Calculated properties

We ran DFT-HSE06 on H_i in tetraboron carbide in Cm (remark: a lower state may be missing; the host's gap may be too narrow) and found that its (+/-) level relative to the valence band maximum is 2.25 eV and its (+/-) level's depth below the conduction band minimum is 1.55 eV.
When an interstitial Rh atom in amorphous hydrogenated silicon carbonitride, a-SiCN:H, containing 39 at.% H (cell average, taking the minimum-energy configuration from each cell) is calculated with DFT-r2SCAN (remark: not checked against measurements; the glass is a bond-switching model; inside a band), the (3+/2+) level relative to the valence band maximum is -0.62 eV and the (2+/+) level relative to the valence band maximum is -0.50 eV.
We ran r²SCAN+rVV10 on Br on Se's site in free-standing monolayer 2H-WSe2 (remark: such values missed their lab check) and found that its (+/0) level relative to the valence band maximum is 1.14 eV, its (+/0) level's depth below the conduction band minimum is 0.57 eV, its absolute (+1/0) transition level (vacuum level = 0) is -4.21 eV, its (0/-) level relative to the valence band maximum is 1.76 eV, its (0/-) level's depth below the conduction band minimum is -0.06 eV and its absolute (0/-1) transition level (vacuum level = 0) is -3.59 eV.
When As on O's site in alpha-quartz SiO2 in P3221 (net spin 1 μB at charge +2 and 0 μB at charge +1, in a metastable form at charge +2) is calculated with DFT-r2SCAN (remark: the spin is unsure; a lower state was found; this method missed its lab check), the (2+/+) level relative to the valence band maximum is 0.18 eV and the (2+/+) level's depth below the conduction band minimum is 6.43 eV.
We ran r²SCAN+rVV10 on substrate-free 1L 2H-WS2 with one Ge adatom (remark: such values missed their lab check) and found that its (2+/+) level relative to the valence band maximum is -0.20 eV, its (2+/+) level's depth below the conduction band minimum is 2.17 eV, its absolute (+2/+1) transition level (vacuum level = 0) is -6.15 eV, its (+/0) level relative to the valence band maximum is 0.73 eV, its (+/0) level's depth below the conduction band minimum is 1.25 eV and its absolute (+1/0) transition level (vacuum level = 0) is -5.22 eV.
We ran r²SCAN+rVV10 with HSE06 band edges on C_O in romarchite (tin(II) oxide) (remark: an unsure finite-size correction; a charge may not be stable; the carriers probably lie mostly on the host's atoms; this method missed its lab check) and found that its (-/2-) level relative to the valence band maximum is 0.20 eV and its (-/2-) level's depth below the conduction band minimum is 0.08 eV.
We ran G₀W₀@r²SCAN + r²SCAN relaxation energies on As_Be in wurtzite beryllium monoxide (remark: an unsure finite-size correction; a charge may not be stable; the host's gap may be too narrow; not converged with the cell's size; not checked against measurements) and found that its (3+/2+) level relative to the valence band maximum is 3.85 eV and its (2+/+) level relative to the valence band maximum is 3.78 eV.
We ran DFT-HSE06 on Ga on Ta's site in ferroelectric LiTaO3 in R3c (remark: the host's gap is unsure) and found that its (3+/2-) level relative to the valence band maximum is 1.50 eV and its (3+/2-) level's depth below the conduction band minimum is 3.98 eV.
We ran DFT-HSE06 on Cu_i in bixbyite diindium trioxide (remark: a lower state may be missing; less sure for a partly filled d or f shell; the host's gap may be too narrow; this method missed its lab check) and found that its (2+/+) level relative to the valence band maximum is 1.37 eV and its (2+/+) level's depth below the conduction band minimum is 1.24 eV.
We ran G₀W₀@r²SCAN + r²SCAN relaxation energies on Cr on Si's site in 3C-SiC in F-43m (remark: less sure for a partly filled d or f shell; a charge may not be stable; not converged with the cell's size; not checked against measurements) and found that its (2+/+) level relative to the valence band maximum is 0.24 eV.
We ran dielectric-dependent range-separated hybrid r²SCAN on S_Zr in free-standing monolayer 1T-ZrS2 (remark: one charge is never the lowest in HSE06 (negative U); such values missed their lab check) and found that its (0/-) level relative to the valence band maximum is 2.28 eV, its (0/-) level's depth below the conduction band minimum is 0.58 eV, its absolute (0/-1) transition level (vacuum level = 0) is -5.23 eV, its (-/2-) level relative to the valence band maximum is 2.12 eV, its (-/2-) level's depth below the conduction band minimum is 0.74 eV and its absolute (-1/-2) transition level (vacuum level = 0) is -5.39 eV.
We ran DD-r²SCAN on a nearest-neighbor Ti_Al–H_i pair in w-aluminium nitride (most favourable atomic arrangement for each defect charge) (remark: not checked against measurements) and found that its (0/-) level relative to the valence band maximum is 4.58 eV, its ∂(ε(0/-1) − E_VBM)/∂P is 19 meV/GPa and its pressure coefficient of the depth of the (0/-1) charge transition level below the conduction band edge is 25 meV/GPa.
We ran r²SCAN+rVV10 on an adatom of Cu on free-standing monolayer 2H-MoS2 (remark: depends on the cell's size; the carrier is lower when delocalised; such values missed their lab check) and found that its (0/-) level relative to the valence band maximum is 2.19 eV, its (0/-) level's depth below the conduction band minimum is -0.42 eV and its absolute (0/-1) transition level (vacuum level = 0) is -3.97 eV.
When Au_ads on free-standing monolayer puckered SnS is calculated with r²SCAN+rVV10 (remark: such values missed their lab check), the (+/0) level relative to the valence band maximum is 0.73 eV, the (+/0) level's depth below the conduction band minimum is 1.14 eV, the absolute (+1/0) transition level (vacuum level = 0) is -4.23 eV, the (0/-) level relative to the valence band maximum is 1.11 eV, the (0/-) level's depth below the conduction band minimum is 0.76 eV and the absolute (0/-1) transition level (vacuum level = 0) is -3.84 eV.
We ran DFT-HSE06 on Se on O's site in rutile TiO2 in P42/mnm (remark: an unsure finite-size correction; the host's gap is unsure) and found that its (6+/4+) level relative to the valence band maximum is 2.28 eV and its (6+/4+) level's depth below the conduction band minimum is 1.13 eV.
We ran r²SCAN+rVV10+SOC on Ta_Hf in free-standing monolayer 1T-HfSe2 (remark: such values missed their lab check) and found that its (+/0) level relative to the valence band maximum is 0.37 eV, its (+/0) level's depth below the conduction band minimum is 0.42 eV, its absolute (+1/0) transition level (vacuum level = 0) is -5.35 eV, its (0/-) level relative to the valence band maximum is 0.77 eV, its (0/-) level's depth below the conduction band minimum is 0.01 eV and its absolute (0/-1) transition level (vacuum level = 0) is -4.94 eV.
We ran DD-RSH-CAM on interstitial Ru in BN in F-43m (remark: a lower state may be missing; not converged with the cell's size; less sure for a partly filled d or f shell; a charge may not be stable; this method missed its lab check) and found that its (+/0) level relative to the valence band maximum is 4.15 eV and its (+/0) level's depth below the conduction band minimum is 2.39 eV.
When C on Se's site in free-standing monolayer GeSe (puckered) is calculated with r²SCAN+rVV10+SOC (remark: such values missed their lab check), the (+/0) level relative to the valence band maximum is -0.70 eV, the (+/0) level's depth below the conduction band minimum is 2.27 eV, the absolute (+1/0) transition level (vacuum level = 0) is -5.67 eV, the (0/-) level relative to the valence band maximum is 0.89 eV, the (0/-) level's depth below the conduction band minimum is 0.67 eV and the absolute (0/-1) transition level (vacuum level = 0) is -4.08 eV.
We ran DD-r²SCAN on V_In in zinc-blende indium monophosphide (overall spin moment 2 μB when the defect charge is -1, 1 μB when it is -2) (remark: the same atoms are lower as another defect; the spin is unsure) and found that its (-/2-) level relative to the valence band maximum is 0.72 eV and its (-/2-) level's depth below the conduction band minimum is 0.76 eV.
When W_i in monoclinic gallium sesquioxide is calculated with DFT-HSE06 (remark: a lower state may be missing; spin-orbit coupling matters here, and is left out; less sure for a partly filled d or f shell; an unsure finite-size correction; the host's gap may be too narrow; this method missed its lab check), the (6+/5+) level relative to the valence band maximum is 1.45 eV and the (6+/5+) level's depth below the conduction band minimum is 2.78 eV.
We ran DFT-r2SCAN on interstitial N in diamond cubic Si in Fd-3m (in its lowest form at each charge) and found that its (0/-) level relative to the valence band maximum is 0.58 eV, its ∂(ε(0/-1) − E_VBM)/∂P is 36 meV/GPa and its pressure coefficient of the depth of the (0/-1) charge transition level below the conduction band edge is -53 meV/GPa.
We ran DD-RSH-CAM on Ru_Al in α-aluminum(III) oxide in R-3c (remark: less sure for a partly filled d or f shell; the host's gap may be too wide) and found that its (2+/+) level relative to the valence band maximum is 2.36 eV, its (2+/+) level's depth below the conduction band minimum is 7.62 eV, its (+/0) level relative to the valence band maximum is 3.72 eV, its (+/0) level's depth below the conduction band minimum is 6.26 eV, its (0/-) level relative to the valence band maximum is 5.54 eV and its (0/-) level's depth below the conduction band minimum is 4.44 eV.
When Se_Sn in free-standing puckered monolayer SnSe is calculated with r²SCAN+rVV10 (remark: the same atoms are lower as another defect; such values missed their lab check), the (2+/0) level relative to the valence band maximum is -0.17 eV, the (2+/0) level's depth below the conduction band minimum is 1.56 eV and the absolute (+2/0) transition level (vacuum level = 0) is -4.82 eV.
We ran DD-RSH-CAM on Ru_Li in ferroelectric lithium metaniobate in R3c (remark: less sure for a partly filled d or f shell; an unsure finite-size correction; the carriers may be the host's own; a charge may not be stable) and found that its (7+/6+) level relative to the valence band maximum is 0.64 eV and its (7+/6+) level's depth below the conduction band minimum is 5.66 eV.